DFT results

Within DFT-PBE, intermetallic LiAg2Cd(110) (Fm-3m) (film 7.0 angstroms in thickness) is found to have a work function of 3.96 eV.

Within DFT-PBEsol, infinite-layer CuCaO2 is found to have a lattice constant a of 3.824 Å and a lattice constant c of 3.153 Å. As measured, CuCaO2 (P4/mmm) has a = 3.85, c = 3.16 Å (tetragonal).